First-principles data

iPrOH adsorbed on bare Cu(111), coverage 1.14 × 10¹⁴ cm⁻², molecular state / rev-vdW-DF2 / shortest adsorbate–surface O–Cu distance: 2.24 angstrom